Fe-substituted 2H-MoS2 (P63/mmc, 4.17% of Mo replaced, N_Fe = 7.7×10²⁰ cm⁻³), bulk layered crystal, periodic array of neutral dopants, at the undoped r2SCAN+rVV10 lattice, site symmetry mm2, no spin-orbit coupling / LAK on r²SCAN+rVV10 geometries (remark: not checked against measurements; another form is close in energy, and other methods may prefer it) / calculated mean energy of the majority-spin Fe d level in the gap (above the valence band edge): 0.65 eV / calculated bottom of the majority-spin Fe d level in the gap (above the valence band edge): 0.49 eV / calculated top of the majority-spin Fe d level in the gap (above the valence band edge): 0.80 eV / filling of the majority-spin Fe d level in the gap: 0.0 % / share on Fe of the majority-spin Fe d level in the gap: 44 %